Simulation summary

fcc Ir, (311) slab, film thickness 6.9 Å by HSE06 hybrid DFT -> density of states within about 0.2 eV of the Fermi level 0.888 states/eV per atom
La2Zn2SiGe (C2221, no. 20) by r2SCAN meta-GGA -> volume 22.7 Å³/atom
BaCuBSe3 (C2/m, no. 12), (001) slab, film thickness 14.1 Å by HSE06 hybrid DFT -> ionization potential 4.88 eV
manganese zinc carbide Mn2ZnC (R3m, no. 160) by HSE06 hybrid DFT -> calculated band gap 0.00 eV
Ca-Nb-Rh compound CaNbRh2 (P4/mmm, no. 123), (110) slab, film thickness 11.1 Å by SCAN+rVV10 (remark: doubtful: it includes the strain energy of another functional's geometry) -> surface energy 1.60 J/m2
Y2PTe (R-3m, no. 166), (11-20) slab, film thickness 4.1 Å by r2SCAN meta-GGA (remark: doubtful) -> density of states within about 0.2 eV of the Fermi level 0.827 states/eV per atom
Au-Sn compound Au2Sn3 (R-3c, no. 167) by PET-OMat-S (machine-learned potential) -> lowest optical phonon at the zone centre (negative if imaginary) 26.62 cm⁻¹
MgCN2 (R-3m, no. 166), Y-for-Mg substitution, substitution level 1/16 by HSEsol (remark: doubtful: the k-mesh, or the interpolation on it, may be too coarse) -> calculated widest gap near the Fermi level 4.262 eV, net spin moment of the cell 1 μB, largest spin moment on one atom 0.287 μB
rubidium sodium manganese fluoride Rb2NaMnF6 (I4/mmm, no. 139), (100) slab, film thickness 8.8 Å by HISS -> electron affinity 3.30 eV
TaAlCoCu3 (R3m) by RPA@r²SCAN -> formation energy -0.02 eV/atom
Zr2PtGe2 (P4/mbm), neutral Pt-on-Ge antisite, 30-atom cell by vdW-DF-cx (remark: doubtful: the average over energy may be far from the value at the Fermi level itself, and can even change the other way) -> density of states within about 0.4 eV of the Fermi level 0.481 states/eV per atom
scandium indium gallium nitride ScIn4GaN6 (P3, no. 143), neutral Ga antisite on the In site (site 1 of 2), 36-atom cell, chemical potentials of the pure elements by r2SCAN meta-GGA -> formation energy -0.93 eV